Calculated properties

At the B3LYP-D4/C-PCM level, the first TS in the Ti-O bond-breaking reaction of HF2⁻(aq) with the TiO2 model cluster Ti(OH)3-OTi(OH)3 (4 further explicit waters, etchant at 1 mol/L, a path on which the metal first binds the new group; at this point: Ti-F forms) shows a Ti-O distance (bond to the leaving group) of 1.809 Å, a magnitude of the imaginary frequency of 123 cm-1, a Ti-F distance (forming bond) of 2.729 Å and an angle between the forming bond and the bond to the leaving group of 81 degrees.
According to harmonic transition-state theory on RPBE//rev-vdW-DF2, the formation of SiCl2SiCl3* and Cl* from Si2Cl6* on the Co/Si-terminated CoSi(100) slab with CO preadsorbed at a surface density of 3.4 nm⁻² (simulation cell of 1.17 nm² in the surface plane) (remark: any barrier to entering the layer is left out; may be too fast, as any rise to the separated fragments isn't counted) has a log10 of the reaction probability per collision from the gas (300 °C, if the layer doesn't block it) of -16.3.
According to r2SCAN+rVV10//rev-vdW-DF2, OOH adsorbed on the Ru(0001) surface precovered with 2.9 × 10^14 PF3/cm² (simulation cell of 1.02 nm² in the surface plane) (remark: the same calculation in rev-vdW-DF2 missed its lab check on clean surfaces; an adsorbed state may be short-lived) has a formation energy (against H2O(g) and H2(g)) of 2.74 eV.
At the r2SCAN molecular dynamics level, a recoiling Ga atom in GaN in P63mc (wurtzite structure, bonded to 4 N, 192-atom cell at 0 K, kicked about 3° off [000-1], 69° from pointing at a bonded neighbour, on a line that passes 0.2 Å from the N atom 3.2 Å ahead, one trajectory after a recoil of 51.4 eV) shows a distance of the struck atom from its site (at 650.73 fs) of 0.33 Å.
At the hybrid DFT (HSE06) level, In on the P site in zinc blende InP (charge -1, spin 1/2, about Cs symmetry, nucleus: In with 4 P at 2.55 to 2.56 Å, 6.51 Å from the atom with the most spin, mean of 2 alike) (remark: the isotropic part lacks core polarization) shows a principal ¹¹⁵In hyperfine value (smallest in size) of 63.6 MHz, a principal ¹¹⁵In hyperfine value (middle in size) of 65.0 MHz and a principal ¹¹⁵In hyperfine value (largest in size) of 84.8 MHz.
According to r2SCAN molecular dynamics, the recoil ejection of H from the surface of hydrogen-terminated silicon (100)-(2×1) with singly capped dimer atoms, modified by adding 5.1 × 10¹⁴ cm⁻² of HF (single trajectory, topmost H bonded to 1 surface Si atom and given 4.345 eV of kinetic energy along the outward normal, 1.18 nm² supercell, T = 0 K) has a magnetic moment within the H's atomic spheres (at 1.93 fs) of 0.00 μB, a magnetic moment within the H's atomic spheres (at 4.25 fs) of 0.00 μB, a magnetic moment within the H's atomic spheres (at 7.39 fs) of 0.28 μB, a magnetic moment within the H's atomic spheres (at 12.28 fs) of 0.34 μB and a magnetic moment within the H's atomic spheres (at 18.38 fs) of 0.37 μB.
According to rev-vdW-DF2, the reaction HfHCp(NH)* → HfH(Cp)* + NH* on Hf/N-terminated HfN(100) has a Hf-N distance in the transition state (breaking bond) of 3.17 Å, a magnitude of the transition state's imaginary frequency (rigid slab) of 124 cm-1, a net Bader charge on the adsorbate in the transition state of -0.91 e and a zero-point correction to the forward barrier of -0.01 eV.
At the DD-r2SCAN level, a complex of Al-site Ca and Al-site Zn in corundum (Al2O3) (most stable configuration of each charge state) (remark: not checked against measurements) shows a relaxation volume (charge 0) of 17.9 Å³, a slope of the formation energy with tensile biaxial strain in the (001) plane (charge 0) of -516 meV/%, a slope of the formation energy with tensile strain under uniaxial stress along [100] (charge 0, minimum over orientations) of -261 meV/% and a slope of the formation energy with tensile strain under uniaxial stress along [100] (charge 0, maximum over orientations) of -133 meV/%.
According to r2SCAN + T-matrix and Boltzmann transport, an interstitial Mn atom in zinc blende SiC (defect conc. 1E20/cm3, q = +2, 5 unpaired e⁻, excl. free-carrier scattering) (remark: this method missed its lab check on dopants that give free carriers; the defect's scattering is probably a little low; leaves out scattering by the defect's spin or reorientation) has a mean phonon-defect scattering rate from the force-constant change alone (2 THz) of 0.081 ns⁻¹, a mean phonon-defect scattering rate from the force-constant change alone (3 THz) of 0.47 ns⁻¹, a mean phonon-defect scattering rate from the force-constant change alone (4 THz) of 1.7 ns⁻¹, a mean phonon-defect scattering rate from the force-constant change alone (6 THz) of 11 ns⁻¹, a mean phonon-defect scattering rate from the force-constant change alone (8 THz) of 66 ns⁻¹ and a mean phonon-defect scattering rate from the force-constant change alone (12 THz) of 160 ns⁻¹.
According to HSE06 on r2SCAN geometries, cubic SrTiO3 (Pm-3m) with H at 2.08% of the O positions and a dopant density of 1.0 × 10²¹ /cm³ (regularly spaced neutral dopants, constrained to the pristine r2SCAN cell, no SO coupling) (remark: this method missed its lab check) has a calculated change in the band gap (undoped host with as many electrons in jellium) of 0.056 eV, an optical effective mass (undoped host with as many electrons in jellium) of 0.682 m_e and a unscreened plasma energy (undoped host with as many electrons in jellium) of 1.46 eV.
At the PBEsol on r2SCAN geometries level, a recoiling O atom in HfO2 (monoclinic baddeleyite structure, axes a < b < c, β = 99°, bonded to 4 Hf, 192-atom cell at 0 K, kicked along [-0.2 -0.29 -1], 33° from pointing at a bonded neighbour, on a line that passes 0.9 Å from the O atom 2.5 Å ahead, one trajectory after a recoil of 42.8 eV) (remark: not checked against measurements) shows a potential energy over the perfect crystal's (at the trajectory's highest frame) of 28.39 eV.
According to r2SCAN+rVV10, 2H-WS2 (P63/mmc) with Ru on 4.17% of the W sites (7.7×10²⁰ cm⁻³) (bulk layered crystal, periodic array of neutral dopants, at the undoped r2SCAN+rVV10 lattice, lowest competing form, site symmetry -6m2) (remark: not checked against measurements) has an energy relative to the preferred form with site symmetry mm2 of 0.28 eV, a mean nearest-neighbor distance of Ru of 2.383 Å, a displacement of Ru from the lattice site of 0.00 Å and a magnetic moment per dopant of 1.99 μB.
At the r2SCAN-D4/SMD//B3LYP-D4 level, the aqueous cleavage of the Sc-N bond of Sc(OH)2(H2O)-NHSc(OH)2(H2O) (a cluster model of ScN) by HF (3 further explicit waters, etchant at 1 mol/L, a path on which the metal first binds the new group) (remark: this method missed its lab check; the metal has fewer neighbors than in many solids, so may react far more easily than its film; the metal may hold too few waters; ωB97M-V's barriers on metals are below measured ones; forms with a further bridge, which can be much lower, were left out) shows a Gibbs energy barrier at 25 °C (largest rise from the reactants or any minimum reached first) of 39.7 kJ/mol and a log10 of the Eyring rate per bond in s⁻¹ (25 °C, 1 mol/L of etchant) of 5.8.
According to DFT (PBEsol), GeTe in R3m (polar rhombohedral structure, in shear on (10-11) along [-12-10], other stresses relaxed) (remark: past the peak, where the crystal may have given way) has a true shear stress (at 3.9% shear strain) of 0.93 GPa.
According to hybrid DFT (HSE06), missing O atom with 2 H atoms added, near the boundary of monoclinic HfO2(001) on amorphous SiO2 (2.0 Å deep in a-SiO2, measured from interface 1) (remark: one site in one model; not checked against measurements) has a binding energy (positive if bound) relative to 2 free H atoms (charge +2 before and after) of 4.77 eV and a binding energy (positive if bound) relative to 2 free H atoms (Fermi level at mid-gap of monoclinic HfO2) of 4.77 eV.
At the LAK on r2SCAN geometries level, an O atom (bonded to 3 In; 3.85 Å from the defect) at interstitial H (charge +1; as a hydroxyl; nearest metals In at 2.6 Å, In at 2.7 Å, In at 2.7 Å, In at 2.9 Å and In at 2.9 Å) in In2O3 in the amorphous state (remark: such values missed their lab check; a learned potential made the glass) shows a quadrupole coupling C_Q of ¹⁷O of 4.26 MHz.
According to DFT (PBEsol), W substituting for Sc at the Al3Sc(111)/N-terminated TiN(111) coincidence interface (0.87 nm² of interface per solute atom, surface cell ratio 1:4, relative rotation 0°, residual TiN strain -3.4% / -3.4%) (remark: the same calculation in r2SCAN missed its lab check; an idealized interface, with no sites tried inside the TiN; the conductor would break within itself first) has a Rice-Wang change in the work of separation per solute atom (negative if embrittling) (solute on the Al3Sc fracture surface) of -0.74 eV.
According to HSE06 on r2SCAN+rVV10 geometries, wurtzite AlN co-doped with Ga (8.33% of cation sites) and Gd (8.33% of cation sites) (0 GPa, one Al40Ga4Gd4N48 quasirandom supercell, spatially uniform +P to −P switching through P6_3/mmc) (remark: not checked against measurements) has a switching barrier of 261.2 meV per formula unit.
At the r2SCAN+rVV10 level, a loss peak (mostly the O-H stretch of weakly hydrogen-bonded OH bonded to Si; the higher in wavenumber of 2 such) in the infrared difference spectrum (after less before, reacting groups only, field normal to the surface, 20 cm-1 line width) of the step O-H* + HfI4 → O-HfI3* + HI on SiO2(101) (α-cristobalite, 4.9 single silanols/nm²) (lateral cell size 1.6 nm²) (remark: not checked against measurements; the product may have lower forms) shows an infrared intensity lost (per cell, as that of one line of the same height) of 11 km/mol.
At the HSE06 (partly with r2SCAN force constants) + T-matrix and Boltzmann transport level, an interstitial C atom in β-Si3N4 (defects of charge -2 at 1 × 10²⁰ cm⁻³, no scattering by free electrons or holes) (remark: the same calculation in r2SCAN missed its lab check on dopants that give free carriers; the defect's scattering is probably a little low; this method makes the pure crystal's conductivity far too high) shows a mean phonon-defect scattering rate from the force-constant change alone (2 THz) of 1.7 ns⁻¹, a mean phonon-defect scattering rate from the force-constant change alone (3 THz) of 20 ns⁻¹, a mean phonon-defect scattering rate from the force-constant change alone (4 THz) of 35 ns⁻¹, a mean phonon-defect scattering rate from the force-constant change alone (6 THz) of 110 ns⁻¹, a mean phonon-defect scattering rate from the force-constant change alone (8 THz) of 130 ns⁻¹ and a mean phonon-defect scattering rate from the force-constant change alone (12 THz) of 140 ns⁻¹.
At the PBE0-D3(BJ)/SMD//B3LYP-D4 level, the formation of SiHF3 and SiF3(OH) from SiF3(SiF3) and H2O in aqueous solution (solutes in molecular (undissociated) form, 1 M in pure water, implicit solvation only) (remark: checked against only a few measurements) shows a Gibbs energy of reaction at 25 °C of -138.2 kJ/mol.
According to G0W0@ωB97X-D3(BJ)//ωB97X-D3(BJ), gaseous Ge(OH)(Me-amd) (name: (N,N'-dimethylacetamidinato)(hydroxo)germanium) has a binding energy of occupied level 1 (counted from the highest, with levels of like energy grouped) of 8.4 eV, a binding energy of occupied level 2 (counted from the highest, with levels of like energy grouped) of 8.5 eV, a binding energy of occupied level 3 (counted from the highest, with levels of like energy grouped) of 10.4 eV, a binding energy of occupied level 4 (counted from the highest, with levels of like energy grouped) of 10.7 eV, a binding energy of occupied level 5 (counted from the highest, with levels of like energy grouped) of 11.8 eV and a binding energy of occupied level 6 (counted from the highest, with levels of like energy grouped) of 12.3 eV.
According to DFT (LDA), a bilayer of GaSe-type GaInSe2 (Se-In-Ga-Se from the bottom) on ZrSe2 in AbC AccA stacking (site letters run upward, cations lowercase and anions uppercase, layers constrained to equal in-plane lattice constants) (remark: not checked against measurements) has a valence band maximum relative to the vacuum above of -5.469 eV and a conduction band minimum relative to the vacuum above of -5.054 eV.
According to DD-RSH-CAM, Ta-site P in ferroelectric LiTaO3 in No. 161 has a lowest stable charge of -2 e.
According to HSE06 on r2SCAN geometries, an O atom (bonded to 1 Ga and 3 Zn; 2.93 Å from the defect) at interstitial H (charge -1; as H on metal; nearest metals Zn at 1.6 Å, Ga at 1.8 Å, Zn at 2.4 Å, Ga at 3.0 Å and Zn at 3.1 Å) in amorphous Ga-Zn-O with Ga:Zn = 1:1 (remark: such values missed their lab check; a learned potential made the glass; usually not the lowest form at this charge) has a quadrupole coupling C_Q of ¹⁷O of -2.87 MHz.
According to DFT (r2SCAN), a complex of a substitutional N dopant and an interstitial O atom in diamond-cubic Ge (at the measured lattice, charge +1, Cs symmetry, local vibrational mode: the 3rd highest of 5, shared by the defect's O and N) has a harmonic wavenumber of 431 cm-1, a harmonic wavenumber (64-site cell, one k-point) of 418 cm-1, a harmonic wavenumber (¹⁸O in place of ¹⁶O at the defect's O) of 423 cm-1 and a harmonic wavenumber (¹⁵N in place of ¹⁴N at the defect's N) of 426 cm-1.
At the r2SCAN+rVV10 level, an isolated Au adatom on Ir(111) under 1.5% biaxial tensile strain (remark: this method missed its lab check on metal adatoms; the program warned about an electronic state) shows an adsorption energy from the free atom (negative if bound) of -3.511 eV.
According to DFT (r2SCAN), interstitial Sn diffusion in MoN in No. 62 (a > c > b) has a Bader charge of Sn (in the lowest state) of 1.50 e, a magnetic moment of Sn (in the lowest state) of 0 μB, a relaxation volume (in the lowest state) of 29.7 Å³, a shortest Sn-N distance (in the lowest state) of 2.20 Å and a shortest Sn-Mo distance (in the lowest state) of 2.76 Å.
At the rev-vdW-DF2//r2SCAN+rVV10 level, the reaction HCl(g) → HCl(surface, split or whole) on initially bare hexagonal La2O3(0001) after adsorption of 3.3 HCl per nm² (lateral cell area of 1.20 nm²) (remark: not checked against measurements; a rebuilt layer, which a real surface needn't reach) shows a mean reaction energy (from zero up to this coverage) of -2.05 eV and a mean reaction energy (from 1.7 per nm² up to this coverage) of -2.29 eV.
According to PBEsol ΔSCF on r2SCAN geometries, Ge-site Sc in rutile GeO2 in No. 136 (charge -1, atom: Ge with 6 O at 1.84 to 1.93 Å, 2.9 Å from the defect) (remark: such values missed their lab check) has a core-level Ge 2p binding-energy shift (relative to the perfect crystal) of -0.49 eV.
According to rev-vdW-DF2 + harmonic transition-state theory, P diffusion into the Si-terminated CoSi2(111) surface (from the most stable adsorbed state of P to its most stable absorbed state at depth ≤ 2.58 Å, at 2.0 atoms/nm²) (remark: not checked against measurements; the thin clean slab is slightly more stable with its upper planes slid; the saddle leads to a state with a displaced host atom) has a log10 of the rate constant in s⁻¹ (200 °C) of -21.7, a log10 of the rate constant in s⁻¹ (300 °C) of -15.8 and a log10 of the rate constant in s⁻¹ (400 °C) of -11.6.
At the DFT (r2SCAN) level, Ti on Zn's site in zinc-blende ZnSe in F-43m (net spin 0 μB at charge +2 and 1 μB at charge +1) (remark: this method missed its lab check) shows a transition level above valence band (+2/+1) of 0.32 eV and a transition level below conduction band (+2/+1) of 1.56 eV.